| Crystal | Space group | Case | Method | Remark | Result |
|---|---|---|---|---|---|
| Zr2HfN | Cmc21 | - | GGA-PBEsol | - | cell volume per atom 17 Å^3/atom |
| Al | P4132 | - | optB86b-vdW | doubtful | density of electronic states g(E) within roughly 0.4 eV on either side of the Fermi level 0.389 states/eV per atom |
| YCu2BiO2Se2 | P4mm | P substituting for Se (site 1 of 2), 1 in 8 | r2SCAN+D3(BJ) | - | calculated maximum bandgap in the neighbourhood of the Fermi energy 0.765 eV; calculated occupied-unoccupied gap 0.000 eV |
| AlFe5Ti4 | P4/mmm | neutral vacant Fe site (VFe) (next to 6 Fe and 8 Ti), supercell size: 40 atoms, reference: pure elements | GGA-PBEsol | - | formation energy E_f 2.3 eV |